Simulation summary

formula & system & functional & C-O separation at the saddle point for the dissociating bond [Å] & magnitude of the TS imaginary frequency with the slab atoms held fixed [cm-1] & Q$_{ads}$^TS (Bader, net) [e] & ZPE difference between transition state and initial state [eV] \\
\hline
the reaction HCOOH* → HCO* + OH* on Ru(10-15) precovered with 1.2 dmbd per nm² & 1.69 nm² cell, dmbd: 2,3-dimethylbutadiene & rev-vdW-DF2 & 2.00 & 221 & -0.72 & -0.07 \\
*CH$_2$CHCH(CH$_2$)O → *CH$_2$CHCHCH$_2$ + *O over Rh(100) & - & rev-vdW-DF2 & 2.01 & 406 & -0.71 & -0.07 \\